r2SCAN gives trigonal YLa3S6 (#156) (ε_biax = -1% in the (11-20) plane) an out-of-plane strain ε_⊥ for the (11-20) orientation of 1.201 %. HSE06 gives trigonal Zn2Cd3MgSe6 (#156) (ε_biax = +2.4% in the (11-20) plane) an out-of-plane strain ε_⊥ for the (11-20) orientation of -2.149 %.